{"compound": "CH4* → CH3* + H* on Ru(0001) already carrying 13.8 × 10¹⁴ CH/cm²", "system": "lateral cell area: 1.02 nm²", "method": "optB88-vdW//rev-vdW-DF2", "remark": "the same calculation in rev-vdW-DF2 missed its lab check on clean surfaces' barriers", "E_a from the adsorbed reactant [eV]": 2.00, "activation energy of the reverse reaction from the separately adsorbed products [eV]": 0.22, "transition-state energy referenced to the vapour-phase reactant [eV]": 1.81, "E_TS(covered) − E_TS(clean), both relative to the gas phase [eV]": 1.22}